{"compound": "AlN", "system": "Li_Al-Y_Al complex, charge -1, spin 1/2, about Cs symmetry, nucleus: N with 2 Al at 1.84 Å, 1 Y at 2.16 Å and 1 Li at 2.18 Å, with the most spin", "method": "PBEsol on HSE06 geometries", "isotropic ¹⁴N hfcc [MHz]": 18.0, "¹⁴N anisotropic hyperfine constant b (A∥ = a + 2b) [MHz]": 23.5, "e²Qq/h (¹⁴N) [MHz]": 4.21, "N↑ − N↓ in the atom's Voronoi cell [electrons]": 0.517}